crystal  space group  functional  result
Fe3NiN4  P-43m  MVS  reflectance at 589 nm 68.04 %; refractive index at 589 nm 2.653; extinction coefficient at 589 nm 4.456; refractive index at 193 nm 1.198; extinction coefficient at 193 nm 1.590
InNbO4  Cc  PBEsol  energy relative to the P2/c order 58.74 meV/atom